Calculated properties

When the lanthanum thorium beryllium silicide LaThBeSi$_{3}$ [Imm2, no. 44] is calculated with phonons alone in r2SCAN, at 300 K, the electron MFP at 300 K from r²SCAN is 10.5 nm.